formula, symmetry, case, method, calculated E_gap [eV]
tetragonal CuAl8(110) surface, I4/mmm, slab thickness = 11.9 Å, rev-vdW-DF2, 0.00
rhombohedral Sr2ScBiO6, R-3, -, HSE06, 3.95
orthorhombic CoPt5(010) surface, Cmmm, slab thickness = 11.6 Å, PBEsol+DMFT, 0.00
orthorhombic Sc2S2Se(100) surface, Immm, slab thickness = 14.9 Å, HSE06, 2.08
ZrTa5C6, Cmmm, -, r2SCAN, 0.00
monoclinic TaIrO4(100) surface, C2/m, slab thickness = 5.9 Å, HSE06, 2.77
Zr8C2SO, C2/m, -, PBEsol, 0.00
orthorhombic La2RhPdGe4(110) surface, Amm2, slab thickness = 6.2 Å, HSE06, 0.00
K2N2Cl, -, "film with its surfaces parallel to the (010) planes, ca. 8 Å thick, in the ordered crystal's own setting, outermost K sites occupied by Cs", PBEsol, 0.00
tetragonal Mg4In2N(110) surface, I41/amd, slab thickness = 4.6 Å, HISS, 0.00
tetragonal Ti3Fe2Al, P4/mmm, -, HSE06, 0.00
La3AuZn2, -, "film with its surfaces parallel to the (110) planes, t ≈ 8 Å, outermost Au atoms replaced with Ag", HSE12s+SOC, 0.00